Calculated properties

| Compound | Space group | System | Theory | Remark | Result | experiment |
|---|---|---|---|---|---|---|
| Co3Ga4 | R-3m | - | HSE06 | - | density of states within about 0.4 eV of the Fermi energy 0.460 states/eV per atom | - |
| silver antimony disulfide(100) surface | Pnma | 6.2 Å film | r2SCAN+SOC | doubtful: it includes the strain energy of another functional's geometry | γ_surf 0.4 J m⁻² | - |
| La2FeZnO6 | R-3 | Sr substituting for La, 1 in 8 | PBEsol | doubtful | energy of substitution 1.9 eV | - |
| Nb | Fd-3m | (111) surface, 6.6 Å film | vdW-DF2 | - | electron work function 4.7 eV | Nb (Im-3m): work function = 4.37 eV (single crystal, (111) face, recommended from several methods) |
| PdSe₆Br₂ | P-1 | sulfur incorporated on the bromine sublattice, 1 in 6 | r2SCAN+D3(BJ)-ATM | doubtful: it includes the strain energy of another functional's geometry | energy of substitution 1.1 eV | - |
| Ca₂IrNi₄Sb₃ | C222 | silver incorporated on the nickel sublattice (site 3 of 3), 1 in 12 | optB86b-vdW | - | density of states within about 0.4 eV of the Fermi energy 0.794 states/eV per atom | - |
| Ti2Co2NiSi4 | P-3m1 | (11-20) surface, 7.6 Å film | OFR2 | - | density of states within about 0.2 eV of the Fermi energy 0.641 states/eV per atom | - |
| ordered Ga₀.₇₅Al₀.₂₅P₀.₇₅Sb₀.₂₅(11-20) surface | R3m | 9.9 Å film | r²SCAN | - | conduction band minimum below the vacuum level 4.3 eV | - |
| K6AsBi | P-6m2 | - | PET-OMat-S (machine-learned potential) | - | lowest optical phonon frequency at Γ (imaginary shown as negative) 34.18 1/cm | - |
| LiTaCoAl(110) surface | F-43m | 12.5 Å film | PBEsol | - | γ_surf 2.4 J m⁻² | - |
| Mo₄Cr | I4/m | - | r²SCAN | - | density of states within about 0.2 eV of the Fermi energy 0.620 states/eV per atom | - |
| CrIr3 | Pm-3m | Ag substituting for Cr, 1 in 8 | MS-PBEl | doubtful: it includes the strain energy of another functional's geometry | energy of substitution 2.9 eV | - |